Compound  Symmetry  Method  Result
orthorhombic Cs3 I1 O5  Cmcm  r2SCAN meta-GGA  electric field gradient Vzz at I -4.51 ×10²¹ V/m²; EFG asymmetry (I) 0.50; magnitude of the I quadrupole coupling constant 75.0 MHz; maximum iodine nuclear quadrupole resonance (NQR) frequency 21.5 MHz
cubic LiPdPt6 intermetallic  Fm-3m  r2SCAN meta-GGA  Bader partial charge averaged over Li sites 0.87 e; Bader partial charge averaged over Pd sites 0.18 e; Bader partial charge averaged over Pt sites -0.18 e